At the r2SCAN+rVV10 level, monolayer PbGeS2 in the SnS structure, Ge and S on top, Pb and S at the bottom (uniform polarization reversal at fixed lattice, at the transition state) (remark: not checked against measurements) shows a shortest Pb–S interatomic distance for Pb with 5 neighbours of 2.62 Å, a longest Pb-S distance for 5-coordinate Pb of 3.01 Å, a shortest Ge–S interatomic distance for Ge with 5 neighbours of 2.36 Å and a longest Ge-S distance for 5-coordinate Ge of 3.26 Å.